Simulation summary

With r2SCAN-L, we obtain for Ti replacing Sc in Sc2C (P-3m1) (site fraction 1/18) a density of electronic states g(E) within roughly 0.4 eV on either side of the Fermi level of 0.830 states/eV per atom.
Calculations on Ba5Cd6 (P-6m2) with r²SCAN yield a density of electronic states g(E) within roughly 0.4 eV on either side of the Fermi level of 0.869 states/eV per atom.
Calculations on ordered Sr0.5Ca0.5CuO2 (I4/mmm) with LDA yield a theoretical VBM–CBM gap of 0.0 eV.
With revTPSS, we obtain for K2TlVSe4 (I-42m) (remark: doubtful: it includes the strain energy of another functional's geometry) a formation energy per atom of -0.9 eV atom⁻¹.
With PBEsol, we obtain for Y3Pd4Ga4 (C2/m) a density of electronic states g(E) within roughly 0.4 eV on either side of the Fermi level of 0.550 states/eV per atom.
Calculations on Si5CGe4 (P1) with PBEsol yield a density of electronic states g(E) within roughly 0.4 eV on either side of the Fermi level of 0.069 states/eV per atom.
With HSE06, we obtain for a neutral Ti interstitial in Ti2C (P-3m1) (27 atoms per supercell) a density of electronic states g(E) within roughly 0.4 eV on either side of the Fermi level of 0.582 states/eV per atom.
With r²SCAN, we obtain for a neutral O vacancy (next to 2 Cr and 1 Zr) in ZrTaCr2O8 (Cmmm) (pure-element reservoirs, 24-atom supercell) a formation enthalpy of 2.6 eV.
Calculations on the (10-10) surface of La3FeAl3Si2 (P-62m) (12.2 Å film) with r2SCAN+rVV10 yield a surface energy of 1.2 J/m^2.
With HSE06, we obtain for CsPbIBr2 (Cmc21) a theoretical VBM–CBM gap of 3.6 eV.
Calculations on Cd substituting for Mg in MgLaNi2As2 (C2/m) (1 in 4) with optPBE-vdW (remark: doubtful: it includes the strain energy of another functional's geometry) yield a ΔE_sub of 1.4 eV.
Calculations on a (100) surface slab of KLiS (roughly 13 angstroms thick) with PBEsol yield a VBM depth below vacuum of 4.1 eV.